Relaxed structures from a DFT study of the aqueous cleavage of the Hf-N bond of HfF3-NH2 (a cluster model of the oxidised surface of a nitride of Hf) by acid hydrolysis with H3O⁺; 3 further explicit waters, hydrolysis

They can include metastable forms and fragments. Learned potentials proposed many of the starting structures.

The reactants' complex (3 F, 11 H, 1 Hf, 1 N and 4 O atoms, charge +1, singlet), relaxed in B3LYP-D4 in a continuum of water:
20
pbc="F F F"
F 1.14 2.159 0.355
Hf 0.766 0.21 0.205
F 1.636 -0.913 1.591
F 0.836 -0.696 -1.561
N 3.016 0.372 -0.37
O -2.687 -0.969 -1.358
O -0.496 0.886 2.016
O -1.037 1.123 -0.865
O -0.823 -1.42 0.564
H 3.434 -0.544 -0.558
H 3.158 0.94 -1.21
H 3.571 0.805 0.375
H -2.629 -1.411 -2.221
H -3.633 -0.933 -1.146
H -0.165 1.624 2.554
H -0.817 0.211 2.636
H -1.494 1.848 -0.409
H -1.738 0.484 -1.154
H -1.552 -1.452 -0.105
H -0.485 -2.325 0.661

The products' complex (3 F, 11 H, 1 Hf, 1 N and 4 O atoms, charge +1, singlet), relaxed in B3LYP-D4 in a continuum of water:
20
pbc="F F F"
F -2.168 -1.543 1.552
Hf -0.756 -1.493 0.143
F -0.529 -3.455 -0.01
F 0.008 -0.989 -1.63
N 2.374 1.035 0.739
O 0.487 2.424 -0.952
O 0.885 -1.224 1.281
O -1.188 0.708 0.213
O -2.646 -1.728 -1.181
H 2.584 1.569 1.588
H 3.255 0.792 0.273
H 1.791 1.612 0.101
H 0.322 3.37 -0.812
H 0.566 2.315 -1.914
H 1.845 0.155 0.987
H 1.34 -1.892 1.813
H -0.607 1.387 -0.235
H -1.573 1.123 1.001
H -2.566 -1.973 -2.118
H -3.427 -2.194 -0.841
